First-principles data

Formula & System & Method & Remark & Result \\
\hline
sublimation 1/2 Mo2(iPr-amd)2(OAc)2(s) → MoC10H20N2O2(g) & molecular crystal, space group P$\bar{1}$, Z = 1 in the primitive cell & PBE0-D4//rev-vdW-DF2 & the same calculation in rev-vdW-DF2 missed its lab check on differences between like compounds & magnitude of the static lattice energy (vibrations neglected) 302.5 kJ mol⁻¹; ΔH$_{subl}$ at 298 K (est., static energy less 2RT) 297.5 kJ mol⁻¹ \\
SiHCl$_{3}$ adsorbed on the Si-terminated C54-TiSi$_{2}$(111) surface precovered with 8.8 Si atoms/nm² & lateral cell area: 1.36 nm² & rev-vdW-DF2 & this method missed its lab check on clean surfaces & E$_{ads}$ (negative if bound) -0.38 eV \\
tetragonal SrTiO$_{3}$ & point defect V$_{Ti}$, charge -1, spin 1/2, about C1 symmetry, nucleus: Sr with 12 O at 2.49 to 2.90 Å, 2.49 Å from the atom with the most spin & DD-PBE0 on HSE06 geometries & this charge is never the stable one; the state is in doubt; some of the distortion may be the host's own & ⁸⁷Sr quadrupolar coupling constant C$_{Q}$ 23.2 MHz; spin density integrated over the atom's Voronoi cell 0.000 electrons \\
Si dangling bond (backed by one Ge, one O and one Si) with P in place of the Si near the interface of HfO2/SiO2 on Si0.75Ge0.25(001) strained to Si & distance into Si$_{0.75}$Ge$_{0.25}$ from interface 1: 0.6 Å (upper (001) face of Si$_{0.75}$Ge$_{0.25}$, SiO$_{2}$ overlayer) & r²SCAN & one site in one model; shallow levels aren't counted & thermodynamically stable charge state for all Fermi levels in the Si$_{0.75}$Ge$_{0.25}$ gap 0.00 e \\